First-principles data

[DFT-LDA] rhombohedral CSbO3 in #166: formation energy = -1.32 eV/atom
[HSE06 hybrid DFT] La2PtSi3 in Imm2: formation energy = -1.08 eV/atom